Computed values

We ran r2SCAN+rVV10//rev-vdW-DF2 on Ru(acac)3(ads) on Ru(0001) at a precoverage of 15.7 Si nm⁻² (1.59 nm² cell, acac: acetylacetonate) (remark: the same calculation in rev-vdW-DF2 missed its lab check on clean surfaces; the search may have missed a lower arrangement of the layer) and found that its adsorption energy ΔE_ads (exothermic negative) is -1.35 eV and its ΔE_ads relative to the clean surface (positive = weaker adsorption) is 2.45 eV.
When Cl adatom on Al/Rh-terminated RhAl(110) with 5.9 AlCl per nm² preadsorbed (1.01 nm² cell) is calculated with RPBE//rev-vdW-DF2 (remark: the same calculation in rev-vdW-DF2 missed its lab check on clean surfaces; an adsorbed state may be short-lived), the adsorption energy ΔE_ads (exothermic negative) is -2.44 eV and the ΔE_ads relative to the clean surface (positive = weaker adsorption) is 0.56 eV.
We ran rev-vdW-DF2//r2SCAN+rVV10 on AlMe2(OiPr) adsorbed on Ge(100)-(2×1), with one Cl on each dimer atom (coverage 0.78 per nm², intact) (remark: not checked against measurements; counts from the monomer, though the vapour can be largely dimers; at best metastable, as a reacted form is lower in r2SCAN+rVV10) and found that its adsorbate binding energy Eb (more negative = stronger binding) is -0.43 eV.
We ran rev-vdW-DF2 on CH₃CHO/Ir(100) (remark: this method missed its lab check; some starts fell apart, so it may be short-lived) and found that its adsorption energy ΔE_ads (exothermic negative) is -1.17 eV and its formation energy (gas-phase references: CH₄, H₂O, H₂) is 1.38 eV.
When Mo(CH₂CHCHCH₂)₃ on the (110) surface of molybdenum precovered with 1.7 CH₂CHCHCH₂ species per nm² (1.75 nm² cell) is calculated with rev-vdW-DF2 (remark: this method missed its lab check on clean surfaces), the adsorption energy ΔE_ads (exothermic negative) is -3.82 eV.
When AlEt3 adsorbed on bare GaAs(110) (coverage 0.74 per nm², intact) is calculated with ωB97M-V//r2SCAN+rVV10 (remark: the same calculation in r2SCAN+rVV10 missed its lab check; partly dissociated, with a bond stretched by over 18%; counts from the monomer, though the vapour can be largely dimers), the adsorbate binding energy Eb (more negative = stronger binding) is -1.63 eV.
When diethylzinc (DEZ) adsorbed on the bare RuO₂(110) surface (coverage 0.85 per nm², intact) is calculated with rev-vdW-DF2 (remark: the same calculation in r2SCAN+rVV10 missed its lab check; at best metastable, as a reacted form is lower in r2SCAN+rVV10), the adsorbate binding energy Eb (more negative = stronger binding) is -1.40 eV.
When NH2 adsorbed on bare rutile SnO2(110) (coverage 0.78 per nm², intact) is calculated with RPBE-D3//r2SCAN+rVV10 (remark: not checked against measurements; depends on the slab's thickness), the adsorbate binding energy Eb (more negative = stronger binding) is -1.31 eV.